First-principles data

Within GGA-PBEsol, Cu2NiSiS3Te (Cm, no. 8) is found to have an electronic density of states near the Fermi level (within about 0.2 eV) of 0.715 states/eV per atom, a spin polarization near the Fermi level of -6.43 % and a highest spin moment of any atom of 0.361 μ_B.